First-principles data

At the PBEsol level, a supported Sn_4 cluster on bare c-TaN(100) with a distorted substrate (lowest flat-lying form) (remark: a soft, vacancy-free slab, unlike the real crystal) shows a shortest Sn-Sn distance in the cluster of 3.08 Å, a shortest adsorbate–N(surface) distance of 2.27 Å, an overall charge state of the cluster from Bader charge analysis of 0.30 e, a net Hirshfeld spin moment of the cluster of 0.0 μ_B and a cluster–support adhesion energy, E_adh (gas-phase cluster fixed in the adsorbed geometry as reference, positive for binding) of 8.08 eV.
At the r2SCAN+rVV10 level, a supported Sn_6 cluster on bare α-Al₂O₃(0001) (lowest heaped or upright form) shows a shortest Sn-Sn distance in the cluster of 2.81 Å, a shortest adsorbate–O(surface) distance of 2.20 Å, an overall charge state of the cluster from Bader charge analysis of 0.08 e, a net Hirshfeld spin moment of the cluster of 0.0 μ_B and a cluster–support adhesion energy, E_adh (gas-phase cluster fixed in the adsorbed geometry as reference, positive for binding) of 4.37 eV.
At the r2SCAN+rVV10 level, adsorbed Sn cluster of size n = 2 on W(110) (lowest flat-lying form) shows a shortest Sn-Sn distance in the cluster of 2.97 Å, a shortest adsorbate–W(surface) distance of 2.75 Å, an overall charge state of the cluster from Bader charge analysis of -0.08 e, a net Hirshfeld spin moment of the cluster of 0.0 μ_B and a cluster–support adhesion energy, E_adh (gas-phase cluster fixed in the adsorbed geometry as reference, positive for binding) of 7.21 eV.